Formula	Case	Theory	Remark	Hirshfeld atomic charge of S [e]	Hirshfeld spin population on the S atom
gaseous S(NEt2)2⁻	doublet, in loosely held pieces, anion of: bis(diethylamido)sulfur	ωB97X-D3(BJ)	the ion is at best metastable	-0.47	0.03